Q: What does HSE06 on r2SCAN geometries give for an O atom (bonded to 3 Ga at 1.83 to 1.93 Å) in amorphous-phase Ga2O3 (defect-free, quenched sample 3) (remark: such values missed their lab check; a learned potential made the glass)?
A: The C_Q(¹⁷O) is 5.74 MHz.